- α-cristobalite SiO2(101) with 4.9 single silanols per nm², etch step (*NH)SiF3 + HF(g) + H2O(g) → *NH2 + H2O(g) + SiF4(g) (HF breaking the last Si-N back bond, with H2O as the proton's relay), 1.63 nm² cell: r2SCAN+rVV10 change in perpendicular dipole moment per cell from the starting surface to the end of the step (positive towards the vacuum, any evolved gas removed) 0.18 e Å
- Si(110), with one H on each top Si atom, etch step (*Si)(*SiH)SiF2 + HF(g) + HF(g) → (*SiH)SiF3 + *SiH + HF(g) (HF breaking the Si-Si back bond, with a second HF as the proton's relay; once the site has reacted with 1 HF), 1.25 nm² cell: r2SCAN+rVV10 change in perpendicular dipole moment per cell from the starting surface to the end of the step (positive towards the vacuum, any evolved gas removed) -0.17 e Å
- hydrogen-terminated germanium (110) with one Ge-H bond per top-layer atom, etch step (*Ge)(*GeH)2GeH + MeOH(g) → (*Ge)(*GeH)2Ge(OCH3) + H2(g) (MeOH replacing H), lateral cell size: 1.36 nm²: r2SCAN+rVV10 change in outward dipole moment per cell from the initial surface to the transition state 0.20 e Å, q_Hirshfeld(reacting Ge, TS) 0.16 e, q_Hirshfeld(reacting O, TS) -0.16 e, change in perpendicular dipole moment per cell from the starting surface to the end of the step (positive towards the vacuum, any evolved gas removed) 0.09 e Å